Calculations on a Zn atom (neighbours O at 1.91, 1.93, 1.97 and 2.09 Å; nearest metal Ga at 3.06 Å; 4.44 Å from the defect) at an O vacancy holding one H (charge 0; as H on metal; the missing O was bonded to 2 Ga and 1 Zn; nearest metals Ga at 1.9 Å, Zn at 2.5 Å, Ga at 2.9 Å, Ga at 3.0 Å and In at 3.6 Å) in InGaZnO₄ with an amorphous structure with HSE06 on r2SCAN geometries (remark: a learned potential made the glass; this form is never the stable one in HSE06) yield a net s spin on the atom (in its PAW sphere) of 0.002 electrons, a net p spin on the atom (in its PAW sphere) of 0.002 electrons and a net d spin on the atom (in its PAW sphere) of 0.001 electrons.